formula, theory, shortest bond from adsorbate N to surface Mo [Å], N-N bond length within the adsorbate [Å], N-H bond length within the adsorbate [Å]
NHN adsorbed on Mo(111), rev-vdW-DF2, 2.12, 1.47, 1.03